wurtzite GaN, substitutional ruthenium on the gallium site, spin-1/2 center with charge +2, near-Cs symmetry / PBEsol on HSE06 geometries / net spin on all the Ga atoms 0.09 electrons / net spin on all the N atoms 0.36 electrons / net spin on all the Ru atoms 0.55 electrons
cubic GaP, substitutional palladium on the gallium site, q = 0, S = 3/2, approximately Td symmetry / PBEsol on HSE06 geometries (remark: the ground state is unsure) / net spin on all the Ga atoms 0.41 electrons / net spin on all the P atoms 1.82 electrons / net spin on all the Pd atoms 0.78 electrons
GaInO4Zn in P2/m, substitutional tungsten on the indium site paired with substitutional magnesium on the zinc site, row-ordered Ga/Zn, charge state +2, S = 1/2, In site with 6 O neighbors at an average distance of 2.19 Å, approximately C1 symmetry / r2SCAN on HSE06 geometries (remark: sensitive to the k-mesh) / net spin on all the Ga atoms 0.01 electrons / net spin on all the In atoms 0.04 electrons / net spin on all the Mg atoms 0.00 electrons / net spin on all the O atoms 0.21 electrons / net spin on all the W atoms 0.74 electrons / net spin on all the Zn atoms 0.00 electrons